According to vdW-DF3-opt2, Ag5Si (space group #189) has a near-Fermi-level density of states (DOS, window half-width ≈ 0.2 eV) of 0.349 states/eV per atom.
At the PET-MAD-S 1.6 (machine-learned potential) level, KIF2 (space group #194) shows a lowest Γ-point phonon frequency excluding acoustic modes (imaginary reported as negative) of -35.22 cm⁻¹.
At the optB88-vdW level, RbKAuAs (space group #11) shows a Debye temperature (elastic) of 145.0 K.
According to r²SCAN, ZnSiBi2 (space group I-42d) has a ρ of 6.941 g/cc, a ⟨d_NN⟩ of 2.706 angstrom, a lattice parameter along the a axis of 6.282 angstrom, a lattice parameter c of 12.40 angstrom and a ⟨d_NN⟩ (Bi site, 4-fold coordination) of 2.708 angstrom.
At the MS0 level, AlB4P4Sb (space group #82) shows a directionally averaged hole effective mass (harmonic mean) of 0.455 m₀.
According to PBEsol, Al4N2PSb (space group #8) (remark: without LO-TO splitting) has a maximum zone-center phonon frequency (no LO-TO splitting) of 644 cm⁻¹.
At the HSE06 level, ScMnPb (space group #194) shows a net magnetization of 1.51 μB per atom.
According to PBEsol, Co5Al2 (space group #166) has a lowest Γ-point phonon frequency excluding acoustic modes (imaginary reported as negative) of 143.6 cm⁻¹.
At the AM05 level, SrPdSi3 (space group I4mm) shows a calculated E_gap of 0.00 eV.
According to LDA, ThNBr (space group P4/nmm) (-1.5% biaxial strain in the (001) plane, other dimensions held) (remark: doubtful: it relaxed to a cell whose proportions differ from the given one's by over 8%) has a lowest Γ-point phonon frequency excluding acoustic modes (imaginary reported as negative) of 94.78 cm⁻¹.
According to r²SCAN, Li2MgThTe4 (space group #10) has a volume per atom of 28.9 A^3/atom.
According to r²SCAN, Hf2TaMo3 (space group Cmm2) has a volume per atom of 17.8 A^3/atom.